the aqueous reaction CH3C(O)OOH + SiH2F(GeH3) → CH3COOH + SiH2F(OGeH3), undissociated molecules at 1 mol/L in pure water, no explicit solvent | ωB97M-V/C-PCM//B3LYP-D4 (remark: checked against only a few measurements) | Gibbs free energy of reaction at 25 °C -463.9 kJ/mol
reaction between H$_2$O and Sn(OH)$_3$(OSn(OH)$_3$) in water yielding two equivalents of Sn(OH)$_4$, purely implicit solvation in pure water, undissociated molecules at 1 M | ωB97M-V/C-PCM//B3LYP-D4 (remark: checked against only a few measurements) | Gibbs free energy of reaction at 25 °C -9.2 kJ/mol
aqueous reaction H3PO4 + Al(OH)2(OAlF(OH)(H2O))(H2O) → P(O)(OH)2(OAlF(OH)(H2O)) + Al(OH)3(H2O), purely implicit solvation in pure water, undissociated molecules at 1 M | r²SCAN-D4/SMD//B3LYP-D4 (remark: checked against only a few measurements) | Gibbs free energy of reaction at 25 °C 4.8 kJ/mol
aqueous reaction H13FSi9 (SMILES F[Si]12[SiH2][SiH]3[SiH2][SiH]([SiH2][SiH]1[SiH2]3)[SiH2]2) + H2O2 → H13FOSi9 (SMILES F[Si]12O[SiH]3[SiH2][SiH]([SiH2][SiH]([SiH2]3)[SiH2]1)[SiH2]2) + H2O, purely implicit solvation in pure water, undissociated molecules at 1 M | ωB97M-V/C-PCM//B3LYP-D4 (remark: checked against only a few measurements) | Gibbs free energy of reaction at 25 °C -508.6 kJ/mol